Computed values

Formula & Space group & Case & Method & Remark & Result \\
\hline
C22H14N2O2S & C2/c & +1.6% biaxial strain in the (100) plane & rVV10 & - & E$_{strained}$ − E$_{unstrained}$ 0.347 meV atom⁻¹; ⟨σ$_{∥}$⟩ (tension positive) 0.276 GPa \\
hcp Mg & P6$_{3}$/mmc, #194 & biaxially strained by +2% in the (0001) plane & DFT (LDA) & doubtful: the k-mesh, or the interpolation on it, may be too coarse & E$_{strained}$ − E$_{unstrained}$ 4.043 meV atom⁻¹; ⟨σ$_{∥}$⟩ (tension positive) 1.585 GPa \\
hexagonal Pb$_{3}$Si$_{3}$N$_{8}$ & P-6, #174 & biaxially strained by -0.8% in the (0001) plane & MS1 & - & E$_{strained}$ − E$_{unstrained}$ 1.764 meV atom⁻¹; ⟨σ$_{∥}$⟩ (tension positive) -1.949 GPa \\
tetragonal intermetallic V$_{5}$Al$_{4}$ & I4/mmm, #139 & biaxially strained by -0.5% in the (110) plane & MACE-MPA-0 (machine-learned potential) & - & E$_{strained}$ − E$_{unstrained}$ 0.430 meV atom⁻¹; ⟨σ$_{∥}$⟩ (tension positive) -0.990 GPa \\
Bi2O2ClBr & - & sheet, +1% biaxial strain in its plane & DFT (LDA) & - & E$_{strained}$ − E$_{unstrained}$ 2.053 meV atom⁻¹; avg. in-plane σ$_{2D}$ (tension > 0) 1.289 N/m \\
rhombohedral Cs$_{2}$SnGeI$_{6}$ & R3m, #160 & +2% axial strain in the [11-20] direction & PET-MAD-S 1.6 (machine-learned potential) & doubtful: the cells may differ in a second way, such as a distortion that only some of them made, so their differences needn't come from the stated change & E$_{strained}$ − E$_{unstrained}$ -0.409 meV atom⁻¹; σ (uniaxial, tension positive) 0.285 GPa \\
monoclinic AgZnGaSe$_{3}$ (silver zinc gallium selenide) & Cm, #8 & uniaxial strain ∥ [010]: +1.5%, transverse dimensions constant & r2SCAN+D3(BJ)-ATM & - & E$_{strained}$ − E$_{unstrained}$ 1.524 meV atom⁻¹; σ (uniaxial, tension positive) 1.350 GPa \\
Ga4AlAs5 & I-4 & +1.5% biaxial strain in the (001) plane & MACE-MPA-0 (machine-learned potential) & - & E$_{strained}$ − E$_{unstrained}$ 2.793 meV atom⁻¹; ⟨σ$_{∥}$⟩ (tension positive) 1.240 GPa \\
Na2MnSnSe4 & I-4 & -1.2% uniaxial strain along [001] & PET-OMat-S (machine-learned potential) & doubtful: it relaxed to a cell whose proportions differ from the given one's by over 8% & E$_{strained}$ − E$_{unstrained}$ 0.067 meV atom⁻¹; σ (uniaxial, tension positive) -0.056 GPa \\
orthorhombic GaAlPAs & Pmm2, #25 & biaxially strained by -3% in the (001) plane & GFN1-xTB (tight binding) & - & E$_{strained}$ − E$_{unstrained}$ 13.12 meV atom⁻¹; ⟨σ$_{∥}$⟩ (tension positive) -3.300 GPa \\
tetragonal intermetallic Ta$_{3}$NbMo$_{2}$ & I4/mmm, #139 & biaxially strained by +0.5% in the (001) plane & MACE-MPA-0 (machine-learned potential) & - & E$_{strained}$ − E$_{unstrained}$ 1.106 meV atom⁻¹; ⟨σ$_{∥}$⟩ (tension positive) 2.026 GPa \\
tetragonal Y$_{2}$Pd$_{3}$ZnSi$_{4}$ (yttrium palladium zinc silicide) & P-4m2, #115 & biaxially strained by -1% in the (001) plane & hybrid DFT (HSE06) & doubtful & E$_{strained}$ − E$_{unstrained}$ 0.956 meV atom⁻¹ \\
monoclinic TiPt$_{2}$S$_{2}$Se$_{4}$ & Cm, #8 & +1.5% [100]/[010] shear strain & rev-vdW-DF2 & - & E$_{strained}$ − E$_{unstrained}$ 0.637 meV atom⁻¹; shearing stress (τ) 0.661 GPa \\
rhombohedral KYIn$_{2}$Cl$_{6}$ (potassium yttrium indium chloride) & R3, #146 & +4.5% [1-100]/[0001] shear strain & DFT (r2SCAN) & - & E$_{strained}$ − E$_{unstrained}$ 1.168 meV atom⁻¹; shearing stress (τ) 0.258 GPa \\
ilmenite CdSnO$_{3}$ & - & +1.2% axial strain in the [1-100] direction & DFT-PBEsol & - & E$_{strained}$ − E$_{unstrained}$ 0.956 meV atom⁻¹; σ (uniaxial, tension positive) 1.971 GPa \\
orthorhombic Sr$_{2}$TaNO$_{3}$ & Immm, #71 & (001) in-plane biaxial strain of +3%, no out-of-plane cell relaxation & PET-OMat-S (machine-learned potential) & - & E$_{strained}$ − E$_{unstrained}$ 25.67 meV atom⁻¹; ⟨σ$_{∥}$⟩ (tension positive) 8.395 GPa \\
tetragonal intermetallic BaMgAg$_{2}$Al & I-4m2, #119 & uniaxial strain ∥ [110]: +1%, transverse dimensions constant & MACE-MPA-0 (machine-learned potential) & - & E$_{strained}$ − E$_{unstrained}$ 0.382 meV atom⁻¹; σ (uniaxial, tension positive) 0.473 GPa \\
monoclinic Ba$_{2}$LaTaO$_{6}$ (barium lanthanum tantalum oxide) & P2$_{1}$/c, #14 & +4.5% [001]/[010] shear strain & DFT-PBEsol & - & E$_{strained}$ − E$_{unstrained}$ 3.418 meV atom⁻¹; shearing stress (τ) 1.577 GPa \\
tetragonal Pb$_{2}$Cd$_{2}$SnS$_{5}$ (lead cadmium tin sulfide) & I4mm, #107 & biaxially strained by -1% in the (110) plane & DFT (r2SCAN) & - & E$_{strained}$ − E$_{unstrained}$ 2.113 meV atom⁻¹; ⟨σ$_{∥}$⟩ (tension positive) -1.294 GPa \\
PtCu3Al6 & P3m1 & -1.2% biaxial strain in the (0001) plane & PET-OMat-S (machine-learned potential) & - & E$_{strained}$ − E$_{unstrained}$ 3.267 meV atom⁻¹; ⟨σ$_{∥}$⟩ (tension positive) -2.952 GPa \\
monoclinic BaScAgSe$_{3}$ (barium scandium silver selenide) & P2$_{1}$/m, #11 & biaxially strained by +1.6% in the (001) plane & PET-OMat-S (machine-learned potential) & - & E$_{strained}$ − E$_{unstrained}$ 2.700 meV atom⁻¹; ⟨σ$_{∥}$⟩ (tension positive) 1.037 GPa \\
C8H10 & Pbca & -4.5% biaxial strain in the (100) plane & rVV10 & - & E$_{strained}$ − E$_{unstrained}$ 1.542 meV atom⁻¹; ⟨σ$_{∥}$⟩ (tension positive) -0.639 GPa \\
rhombohedral intermetallic YZrTiNi$_{9}$ & R3m, #160 & biaxially strained by -2% in the (0001) plane & SevenNet-0 (machine-learned potential) & - & E$_{strained}$ − E$_{unstrained}$ 9.324 meV atom⁻¹; ⟨σ$_{∥}$⟩ (tension positive) -5.715 GPa \\
In4Al2NAs5 & P3m1 & -3% biaxial strain in the (0001) plane & PET-OMat-S (machine-learned potential) & - & E$_{strained}$ − E$_{unstrained}$ 16.86 meV atom⁻¹; ⟨σ$_{∥}$⟩ (tension positive) -3.699 GPa \\
monoclinic W$_{2}$S$_{3}$ (tungsten sulfide) & P2$_{1}$/m, #11 & biaxially strained by -0.5% in the (001) plane & PET-OMat-S (machine-learned potential) & - & E$_{strained}$ − E$_{unstrained}$ 0.456 meV atom⁻¹; ⟨σ$_{∥}$⟩ (tension positive) -0.817 GPa \\
orthorhombic Al$_{3}$Ga$_{4}$N$_{4}$P$_{3}$ & Imm2, #44 & uniaxial strain ∥ [010]: +4.5%, transverse dimensions constant & r2SCAN+rVV10 & - & E$_{strained}$ − E$_{unstrained}$ 22.05 meV atom⁻¹; σ (uniaxial, tension positive) 10.37 GPa \\
orthorhombic FeCo$_{2}$B (iron cobalt boride) & Pnma, #62 & biaxially strained by +2.4% in the (010) plane & PET-OMat-S (machine-learned potential) & - & E$_{strained}$ − E$_{unstrained}$ 9.925 meV atom⁻¹; ⟨σ$_{∥}$⟩ (tension positive) 6.841 GPa \\
PtTi4Al5 & P4/m & +2.4% uniaxial strain along [001] & SevenNet-l3i5 (machine-learned potential) & doubtful: it relaxed to a cell whose proportions differ from the given one's by over 8% & E$_{strained}$ − E$_{unstrained}$ 2.441 meV atom⁻¹; σ (uniaxial, tension positive) 1.884 GPa \\
tetragonal YGe$_{2}$ (yttrium germanide) & I4$_{1}$/amd, #141 & biaxially strained by -2% in the (001) plane & PET-OMat-S (machine-learned potential) & - & E$_{strained}$ − E$_{unstrained}$ 8.041 meV atom⁻¹; ⟨σ$_{∥}$⟩ (tension positive) -3.083 GPa \\
tetragonal intermetallic RuIn$_{3}$ & P4$_{2}$/mnm, #136 & (110) in-plane biaxial strain of +1.5%, no out-of-plane cell relaxation & DFT-PBEsol & - & E$_{strained}$ − E$_{unstrained}$ 6.008 meV atom⁻¹; ⟨σ$_{∥}$⟩ (tension positive) 3.092 GPa \\
Pd2Pt4Ge3 & Amm2 & -1% uniaxial strain along [010] & PET-OMat-S (machine-learned potential) & - & E$_{strained}$ − E$_{unstrained}$ 0.381 meV atom⁻¹; σ (uniaxial, tension positive) -0.801 GPa \\
triclinic SrAg$_{2}$SnS$_{3}$Se & P1, #1 & -0.75% axial strain in the [010] direction & PET-OMat-S (machine-learned potential) & - & E$_{strained}$ − E$_{unstrained}$ 0.090 meV atom⁻¹; σ (uniaxial, tension positive) -0.161 GPa \\